Mg4Sn3O10 (space group P-1) by DFT-r2SCAN → density 5.38 g/cm³, energy above competing phases 32 meV/atom, cohesive energy 5.01 eV/atom